ordered PtCoSi0.5Ge0.5 (space group P4mm, #99) / r2SCAN+rVV10 (remark: doubtful: it includes the strain energy of another functional's geometry) / formation energy -0.3 eV per atom
LaRhP (space group P6_3/mmc, #194) / PET-OMat-S (machine-learned potential) / shear modulus (Hill average) 26.38 GPa / Young's modulus (Hill average) 73.36 GPa / elastic constant C11 177.3 GPa / elastic constant C12 131.3 GPa / elastic constant C13 74.22 GPa / elastic constant C33 130.5 GPa